First-principles data

crystal	space group	system	functional	remark	Zr 3d binding energy shift relative to defect-free bulk in the initial-state approximation (single atom 2.8 Å from the defect centre) [eV]	Zr 3d binding energy shift relative to defect-free bulk in the initial-state approximation (single atom 3.1 Å from the defect centre) [eV]	Zr 3d binding energy shift relative to defect-free bulk in the initial-state approximation (single atom 4.1 Å from the defect centre) [eV]
monoclinic zirconium dioxide	P2$_{1}$/c	interstitial H next to substitutional Y on the Zr site, defect charge of 0	r2SCAN	such values missed their lab check, which had only other elements	0.10	0.15	0.02